| Compound | Space group | Case | Theory | Remark | Result |
|---|---|---|---|---|---|
| monoclinic Hf$_3$As$_2$ | C2/m, #12 | - | r2SCAN meta-GGA | - | DOS within ~0.4 eV of E$_F$ 0.532 states/eV per atom |
| GaAl2PAs2 | P3m1 | neutral As vacancy (next to 1 Al and 3 Ga), 24-atom cell, from the pure elements | DFT (PBE) | doubtful | formation energy 3.0 eV |
| rhombohedral Mg$_2$AsCl(11$\bar{2}$0) surface | R3m, #160 | film 6.5 angstroms in thickness | DFT (PBEsol) | - | electron affinity 4.0 eV |
| monoclinic SnZn$_2$SiN$_4$ | Pc, #7 | - | PET-OMat-S (machine-learned potential) | - | average volume per atom 12 Å^3/atom |
| orthorhombic Ba$_3$K$_3$Rb$_2$ | Pmma, #51 | neutral vacant Rb site (VRb) (14-fold site), cell size N$_{atoms}$ = 32 | PBE+D3 | - | DOS within ~0.4 eV of E$_F$ 1.155 states/eV per atom |
| rhombohedral BiSbTe$_3$ | R3m, #160 | two-dimensional crystal, 1-layer slab | PBE+D3 | - | computed direct band gap 1.031 eV |
| rhombohedral VGe$_2$Sb | R3m, #160 | - | PET-MAD-S 1.6 (machine-learned potential) | - | G$_H$ 22.90 GPa; Hill-averaged Young's modulus 60.22 GPa; c$_{11}$ 92.91 GPa; c$_{12}$ 30.87 GPa; c$_{13}$ 39.13 GPa; c$_{33}$ 84.38 GPa |
| rhombohedral InHg | R$\bar{3}$m, #166 | - | PBE+D3 | - | DOS within ~0.2 eV of E$_F$ 0.414 states/eV per atom; average band velocity magnitude at E$_F$ 12.15 10⁵ m/s |